r²SCAN predicts that cubic TiMnRhGe (#216) has a B_0 of 223 GPa.
r²SCAN gives monoclinic Pt3In2Sn2 (#12) an interband contribution to ε_2 at 3 eV of 13 and an interband contribution to ε_2 at 5 eV of 8.8.
r²SCAN predicts that orthorhombic Pt6Zn5Al (#71) has a principal EFG component V_zz at the Al site of -0.94 ×10²¹ V/m², an asymmetry parameter of the electric field gradient at Al of 0.31, a magnitude of e²qQ/h at the Al site of 3.35 MHz and a max. NQR freq. (Al) of 0.986 MHz.
r2SCAN+rVV10 predicts that ZrTe4 (P4/mcc) has a mean ε2 over 800–2500 nm (interband only, no Drude term) of 11.
r²SCAN gives orthorhombic Ca2CuGeSi2 (#69) a Re ε_r at 633 nm wavelength of 14 and an imaginary part of the dielectric constant at a wavelength of 633 nm of 13.
r²SCAN predicts that tetragonal NiPd12Bi3 (#123) has a Ni-site μ_spin magnitude (incl. SOC) of 1.17 μB.
r2SCAN+U shifted to the HSE06 gap gives monoclinic Y2NiAlO6 (#14) a calculated E_onset − E_g of 0.13 eV, an absorption threshold for vertical transitions at α = 10 μm⁻¹ of 3.05 eV, a direct contribution to the absorption coefficient at 589 nm of 0.00 per μm and an ideal PCE at 0.5 μm absorber thickness (direct transitions only) of 11.7 %.
r²SCAN gives hexagonal Sr2Pt (#189) a mean Bader basin volume V_Bader of Sr of 22.5 Å3 and a mean Bader basin volume V_Bader of Pt of 47.7 Å3.
r²SCAN gives orthorhombic MnScGaS4 (#62) an occupation n_3d per Mn atom of 5.3, a centroid of the occupied Mn 3d PDOS (E_VBM = 0) of -2.76 eV, an occupation n_3d per Sc atom of 1.5, an occupation n_4s per Ga atom of 0.9, a centroid of the occupied Ga 4s PDOS (E_VBM = 0) of -8.58 eV and an occupation n_4p per Ga atom of 1.7.
r²SCAN gives orthorhombic VB (vanadium monoboride) (#62) a ρλ along the worst axis of 21.3 ×10⁻¹⁶ Ω m².
r²SCAN predicts that triclinic Re2P5 (#2) has an occupation n_5d per Re atom of 6.1, a centroid of the occupied Re 5d PDOS (E_VBM = 0) of -3.25 eV, an occupation n_3p per P atom of 3.4 and a centroid of the occupied P 3p PDOS (E_VBM = 0) of -4.73 eV.
HSE predicts that orthorhombic C4H7N2O3PZn (#19) has a calculated direct band gap of 6.04 eV and a calculated E_g (with SOC) of 6.04 eV.